Formula; Symmetry; Theory; Result
K2 S1 Sb2 Se3; P1, #1; r2SCAN+rVV10; "elastic tensor component C11 36.5 GPa; elastic tensor component C12 6.3 GPa; elastic tensor component C13 9.6 GPa; elastic tensor component C22 35.7 GPa; elastic tensor component C23 9.5 GPa; elastic tensor component C33 62.4 GPa"
Ir1 S6 Te2; C2/m, #12; r2SCAN+rVV10; "elastic tensor component C11 31.4 GPa; elastic tensor component C12 12.5 GPa; elastic tensor component C13 18.6 GPa; elastic tensor component C22 146 GPa; elastic tensor component C23 30.3 GPa; elastic tensor component C33 65.4 GPa"
iron gallium vanadium oxide (FeGa2VO6); C2/c, #15; r2SCAN+U; "elastic tensor component C44 81.9 GPa; elastic tensor component C55 66.9 GPa; elastic tensor component C66 51.8 GPa; elastic tensor component C15 7.0 GPa; elastic tensor component C25 17.6 GPa; elastic tensor component C35 -13.0 GPa"
Ge1 O4 Pd1; C2/m, #12; r2SCAN+rVV10; "elastic tensor component C44 151 GPa; elastic tensor component C55 32.0 GPa; elastic tensor component C66 19.2 GPa; elastic tensor component C15 -4.9 GPa; elastic tensor component C25 -10.0 GPa; elastic tensor component C35 -67.8 GPa"
Mg2CoZn3; R-3m; r2SCAN; "elastic tensor component C11 153 GPa; elastic tensor component C12 42.7 GPa; elastic tensor component C13 37.3 GPa; elastic tensor component C33 184 GPa; elastic tensor component C44 59.2 GPa; elastic tensor component C14 11.6 GPa"
L12 Ni3Pd; Pm-3m, #221; r2SCAN; "elastic tensor component C11 287 GPa; elastic tensor component C12 165 GPa; elastic tensor component C44 113 GPa"
CoRhIr6; P4/mmm; r2SCAN; "elastic tensor component C11 548 GPa; elastic tensor component C12 231 GPa; elastic tensor component C13 232 GPa; elastic tensor component C33 547 GPa; elastic tensor component C44 246 GPa; elastic tensor component C66 244 GPa"
Nb-Au-Al compound Nb6AuAl; Pm-3, #200; r2SCAN; "elastic tensor component C11 301 GPa; elastic tensor component C12 115 GPa; elastic tensor component C44 48.4 GPa"
strontium calcium phosphide (Sr2CaP4); Fdd2, #43; r2SCAN+rVV10; "elastic tensor component C11 96.5 GPa; elastic tensor component C12 26.7 GPa; elastic tensor component C13 28.9 GPa; elastic tensor component C22 73.3 GPa; elastic tensor component C23 36.2 GPa; elastic tensor component C33 94.2 GPa"
CrAsO4; Pnma; r2SCAN+U; "elastic tensor component C11 264 GPa; elastic tensor component C12 73.6 GPa; elastic tensor component C13 90.2 GPa; elastic tensor component C22 179 GPa; elastic tensor component C23 47.5 GPa; elastic tensor component C33 157 GPa"
calcium gold silicide (Ca3Au4Si2); C2/m, #12; r2SCAN; "elastic tensor component C44 28.9 GPa; elastic tensor component C55 29.3 GPa; elastic tensor component C66 28.4 GPa; elastic tensor component C15 -21.2 GPa; elastic tensor component C25 -20.5 GPa; elastic tensor component C35 -24.2 GPa"
CuZrF6·4H2O; P2_1/c, #14; r2SCAN+rVV10; "elastic tensor component C11 29.7 GPa; elastic tensor component C12 16.2 GPa; elastic tensor component C13 18.4 GPa; elastic tensor component C22 70.1 GPa; elastic tensor component C23 6.7 GPa; elastic tensor component C33 48.6 GPa"